DFT results

With EAM (force field), we obtain for the (1 1 0) surface of Fe$_{8}$Ni (I4/mmm, no. 139) (film 11.9 angstroms in thickness) a surface formation energy of 1.7 J/m^2.

Calculations on the (0 1 0) surface of Y$_{6}$Rh$_{5}$Cu (Cmmm, no. 65) (film 14.3 angstroms in thickness) with HSE06 (remark: doubtful: it includes the strain energy of another functional's geometry) yield a surface formation energy of 1.3 J/m^2.

Calculations on the (0 1 0) surface of Ga$_{3}$AlN$_{2}$As$_{2}$ (Cm, no. 8) (film 5.3 angstroms in thickness) with r2SCAN yield a surface formation energy of 0.4 J/m^2.

Calculations on the (0 1 0) surface of WCrO$_{4}$ (Cmmm, no. 65) (film 10.0 angstroms in thickness) with r2SCAN (remark: not the ground state) yield a surface formation energy of 1.0 J/m^2.

With r2SCAN, we obtain for the (1 0 0) surface of Ag$_{2}$Cu$_{3}$ (P4/mmm, no. 123) (film 6.9 angstroms in thickness) a surface formation energy of 1.4 J/m^2.

Calculations on the (1 0 0) surface of Fe$_{3}$Pt$_{4}$Ni$_{2}$ (C2/m, no. 12) (film 11.8 angstroms in thickness) with EAM (force field) yield a surface formation energy of 2.6 J/m^2.

With PBEsol, we obtain for the (0001) surface of TaZn$_{3}$ (P6$_{3}$/mmc, no. 194) (film 11.1 angstroms in thickness) a surface formation energy of 2.0 J/m^2.

With TM, we obtain for the (0 1 0) surface of CaO$_{2}$ (C2/c, no. 15) (film 5.3 angstroms in thickness) (remark: doubtful: it includes the strain energy of another functional's geometry) a surface formation energy of 1.5 J/m^2.

Calculations on the (11-20) surface of La$_{4}$Au$_{2}$Ag$_{3}$ (P-3m1, no. 164) (film 10.2 angstroms in thickness) with r2SCAN+SOC (remark: doubtful: it includes the strain energy of another functional's geometry) yield a surface formation energy of 0.9 J/m^2.

Calculations on the (10-10) surface of Ru$_{3}$CuAl$_{2}$ (P-3m1, no. 164) (film 3.6 angstroms in thickness) with HSE12s (remark: doubtful: it includes the strain energy of another functional's geometry) yield a surface formation energy of 2.5 J/m^2.

Calculations on the (11-20) surface of RuPt (R-3m, no. 166) (film 6.8 angstroms in thickness) with PBEsol yield a surface formation energy of 2.7 J/m^2.

With SevenNet-0 (machine-learned potential), we obtain for the (0 1 0) surface of Hf$_{6}$VZn$_{5}$ (Cmmm, no. 65) (film 20.8 angstroms in thickness) a surface formation energy of 1.5 J/m^2.

With r2SCAN, we obtain for the (1 0 0) surface of TaIr$_{2}$Cu (I4/mmm, no. 139) (film 7.9 angstroms in thickness) a surface formation energy of 3.0 J/m^2.

Calculations on the (1 1 0) surface of MnP-type PdSi (Pnma, no. 62) (film 5.8 angstroms in thickness) with rev-vdW-DF2 (remark: doubtful: it includes the strain energy of another functional's geometry) yield a surface formation energy of 1.7 J/m^2.

Calculations on the (100) surface of In4GaAs4Sb (Imm2) (8.6 Å film) with GAM (remark: doubtful: it includes the strain energy of another functional's geometry) yield a surface formation energy of 0.4 J/m^2.

Calculations on the (1 0 0) surface of VPd$_{7}$ (I4/mmm, no. 139) (film 5.8 angstroms in thickness) with r2SCAN+rVV10 (remark: doubtful: it includes the strain energy of another functional's geometry) yield a surface formation energy of 2.1 J/m^2.